At the HISS level, a V_N–H complex near the Si3N4/polar GaN interface (1.4 Å from the N-face GaN (000-1) interface (interface 2) into the amorphous Si3N4) (remark: one site in one model; one charge is only metastable; the passivant doesn't stay bonded at the defect; its depth differs with its charge; the same calculation in HSE06 missed its lab check) shows an Et − Ev (+2/+1), GaN of 4.98 eV. According to r2SCAN + T-matrix and Boltzmann transport, the point defect Nb(Ge) in germanium (q = +1, Nb relaxed off-site to a vacancy–interstitial-like geometry, no electron–phonon scattering, defect density 1e20 cm⁻³) (remark: this method missed its lab check on dopants that give free carriers; rough, as its electronic state depends on the k-points) has a κL at 200 K of 40.3 W/(m K), a κL at 400 K of 23.4 W/(m K) and a κL at 600 K of 17.0 W/(m K). At the PBEsol on r2SCAN geometries level, La at an W site in a-W2C (mean across local environments, one per site) (remark: not checked against measurements; a learned potential made the glass) shows a substitutional formation energy referenced to bulk La and bulk W of 1.11 eV. According to PW6B95-D3(BJ)//ωB97X-D3(BJ), the product complex of the gas-phase ligand exchange V(N(CH3)2)4 + SiH2Cl2 → V(N(CH3)2)3Cl + SiH2ClN(CH3)2 (multiplicity = 2) (remark: not checked against measurements) has a 298 K enthalpy referenced to the isolated reactants of -82.6 kJ mol⁻¹. According to HSE06 hybrid DFT, an O-vacancy defect close to the Al2O3-on-GaAs(001) interface (GaAs termination: As) (4.0 Å into the amorphous Al2O3 from interface 1, the upper As-terminated (001) face of GaAs against Al2O3, at a site bonded to 3 Al, Fermi level at the VBM of GaAs, against O2 molecules) (remark: one site in one model; not converged with the cell's size; a lower structure may be missing; not checked against measurements) has a formation energy of the defect with charge q = +2 of 4.69 eV. At the rev-vdW-DF2 level, the transition state for F penetration into the Si-terminated ZrSi2(021) surface (axes c < a < b, the most weakly bound atom of an adsorbed layer of 9.8 F atoms/nm² (6 per cell), with the others left on the surface, between its most stable site up to 2.58 Å deep and that 2.58 to 5.16 Å deep) (remark: the saddle leads to a state with another adatom moved) shows a F vib. freq. (fixed host, lower of 2 modes ⊥ to path) of 213 cm-1 and a F vibrational frequency (higher of two transverse modes, frozen lattice) of 407 cm-1. At the HSE06+D3(BJ) level, a single nitrogen vacancy close to the hBN/1L WSe2 heterointerface (1.9 Å into the h-BN from interface 1, at a site bonded to 3 B) (remark: one site in one model; includes a wider rearrangement of the stack; not converged with the cell's size; this method missed its lab check) shows a vertical level for charge 0 → +1 above the VBM of monolayer WSe2 of 0.91 eV, a Franck-Condon relaxation energy in charge state +1 after the vertical transition from 0 of 0.77 eV and a ΔQ (+1/0) of 1.9 amu^½ Å. At the r2SCAN meta-GGA level, substitutional Sn on the Ga site at a perfect basal ⟨a⟩ screw dislocation in gallium mononitride (P6_3mc) (Burgers vector 1/3⟨11-20⟩, line along ⟨11-20⟩, core structure: shuffle set, in the middle of a six-membered ring, one defect per 12.7 Å of line) shows a d_min(Sn–X) in bulk, X = any neighboring atom, charge state +1 of 2.04 angstrom and a q_Löwdin(Sn), bulk, defect charge +1 of 1.46 e. At the r2SCAN+rVV10 level, the band of the Si-N stretch of NH2 bonded to Si (2 modes per cell) at the reacting site after the step N-H* + Si(nPr)(OMe)3 → N-Si(nPr)(OMe)2* + MeOH on NH2/NH-terminated β-Si3N4(0001) (6.0 NH2 nm⁻², 6.0 NH nm⁻²) (cell covering 1.5 square nanometres) (remark: such values missed their lab check in r2SCAN+rVV10; the product may have lower forms) shows a harmonic wave number of the lowest-energy mode in the band of 838 cm-1, a highest harmonic normal-mode frequency within the band of 850 cm-1, a harmonic frequency ω seen with the IR field perpendicular to the surface plane of 849 cm-1 and a harmonic frequency for in-plane polarization of 842 cm-1. At the harmonic transition-state theory on rev-vdW-DF2 level, the elementary step RuF5* → RuF4* + F* on H-covered Ru(0001) with 11.8 preadsorbed H atoms per nm² (1.02 nm² of surface per periodic cell) (remark: this method missed its lab check on clean surfaces' barriers; may be too fast, as any rise to the separated fragments isn't counted) shows a base-10 logarithm of the forward reaction rate constant in s⁻¹ at 200 °C of 9.6, a base-10 logarithm of the forward reaction rate constant in s⁻¹ at 300 °C of 10.3, a base-10 logarithm of the forward reaction rate constant in s⁻¹ at 400 °C of 10.8 and a log₁₀ of the reaction probability per gas-surface collision at 300 °C, without blocking by the layer of 0.0. At the transition-state theory with Eckart tunneling on ωB97M-V//ωB97X-D3(BJ) level, GeCl4 + CH3CH(CH3)OH → GeCl3OCH(CH3)2 + HCl (gas-phase protonolysis) (remark: this method missed its lab check on rates) shows a log10 of the per-collision reaction probability at 100 °C in the high-pressure limit of -14.0, a log10 of the per-collision reaction probability at 200 °C in the high-pressure limit of -12.3, a log10 of the per-collision reaction probability at 300 °C in the high-pressure limit of -11.2 and a log10 of the per-collision reaction probability at 400 °C in the high-pressure limit of -10.4. According to RPBE on r2SCAN+rVV10 geometries, a polar Pca2_1 ZrO2(111) slab between the (0001) faces of two ruthenium electrodes shorted together (6 cation planes thick, hcp Ru strained to fit the film, abrupt single-domain model, polarization counted from cubic fluorite, with 1/2 N added for each outermost cation at its top interface, polarized away from the top interface) (remark: the same calculation in HSE06 missed its lab check) has an n-type Schottky barrier with polarisation pointing away from the interface of 1.69 eV, an n-type Schottky barrier with polarisation pointing towards the interface of 1.67 eV, a Φp (P pointing away from the interface) of 2.23 eV and a hole barrier height for polarization directed toward the interface of 2.25 eV. At the DD-PBE0 on HSE06 geometries level, interstitial Ru in α-Al2O3 (R-3c) (charge +3, spin 1/2, about C1 symmetry, nucleus: Al with 6 O at 1.85 to 1.92 Å and 1 Ru at 2.26 Å, part of the defect, 2.26 Å from the atom with the most spin) shows an e²qQ/h of ²⁷Al of -4.31 MHz and a Voronoi spin population of the atom of -0.002 electrons. According to DD-PBE0 on HSE06 geometries, C(O)–Sc(Hf) in hafnium zirconate (Pc) (polar orthorhombic phase, Hf and Zr in alternate (001) planes, charge +2, spin 1/2, on the O site with 1 Hf and 2 Zr at a mean 2.11 Å, about C1 symmetry, nucleus: Zr with 6 O at 2.02 to 2.35 Å and 1 C at 2.22 Å, 2.22 Å from the atom with the most spin) (remark: the isotropic part is numerically unsure by about 3 MHz; the isotropic part lacks core polarization) has an isotropic ⁹¹Zr HFCC of 1.86 MHz. According to ωB97M-V//ωB97X-D3(BJ), the gas-phase dissociative electron attachment e⁻ + Cr(CO)4(PH3) → Cr(CO)3(PH3)⁻ + CO (remark: not checked against measurements; the double hybrid and the other functionals disagree) has a thermodynamic threshold (T = 0 K) of 0.51 eV. At the r2SCAN meta-GGA level, an O atom (bonded to 3 In and 1 Zn; 2.72 Å from the defect) at interstitial H (charge -1; as H on metal; nearest metals Zn at 1.9 Å, In at 2.0 Å, Zn at 2.1 Å, Zn at 2.8 Å and In at 3.3 Å) in indium zinc oxide (amorphous, 2 In per 1 Zn) (remark: such values missed their lab check; a learned potential made the glass; usually not the lowest form at this charge) shows a C_Q(¹⁷O) of -2.19 MHz and an electric-field-gradient (EFG) asymmetry η of 0.73.